Task: estimate the HSEsol+SOC result for Cd₄S₃Te (Cm) (uniaxially strained by -0.5% along [100]).
Answer: volume 27 Å³/atom

Task: estimate the DFT (r2SCAN) result for In₂GaN₃ (P-3m1) (uniaxially strained by -0.75% along [0001]).
Answer: lowest optical phonon at the zone centre (negative if imaginary) 86.87 cm⁻¹, mean lattice thermal conductivity at 300 K 4.593 W/(m K), lattice thermal conductivity across the c axis at 300 K 4.437 W/(m K), lattice thermal conductivity along the c axis at 300 K 4.906 W/(m K) and mean lattice thermal conductivity at 300 K with a single isotope of each element 4.599 W/(m K)

Task: estimate the BEEF-vdW result for Hf₂NbRu₂Cu (P4mm).
Answer: volume 17 Å³/atom

Q: What does r²SCAN-L give for HfTiSe2Te2 (P3m1) (+2% biaxial strain in the (0001) plane)?
A: The density of states within about 0.2 eV of the Fermi level is 0.266 states/eV per atom.

Q: What does rigid-ion Morse (force field) give for MgAl₂O₄ spinel (uniaxially strained by +1.2% along [111])?
A: The energy relative to the unstrained cell is 1.284 meV/atom and the uniaxial stress, positive in tension is 3.672 GPa.

Task: estimate the hybrid DFT (HSE06) result for SrAg₃AlGa (P6₃/mmc).
Answer: highest zone-centre vibration of the computed cell 260.4 cm⁻¹ and energy of mixing from SrAg3Ga2 and SrAg3Al2 in the P6/mmm structure 4.127 meV/atom

Task: estimate the MS2 result for Sb2O2Se (I4/mmm).
Answer: calculated band gap 0.0 eV

Q: What does SCAN give for BaCu₂HfTe₄ (I222) (remark: doubtful: it includes the strain energy of another functional's geometry)?
A: The formation energy is -0.7 eV/atom.

Task: estimate the SCAN+rVV10 result for TaW₅Nb₂ (I4/mmm).
Answer: formation energy -0.1 eV/atom

Q: What does DFT-LDA give for Pt₃Au (Cmmm) (remark: doubtful)?
A: The mean Fermi velocity is 3.812 10⁵ m/s.

Task: estimate the GW (G₀W₀@r²SCAN) result for RbScO2 (P63/mmc) (at 6 GPa).
Answer: calculated band gap 5.6 eV

Q: What does SevenNet-l3i5 (machine-learned potential) give for SrYAlGa₃ (R3m)?
A: The transverse speed of sound in a polycrystal is 1.966 km/s and the elastic Debye temperature is 236.3 K.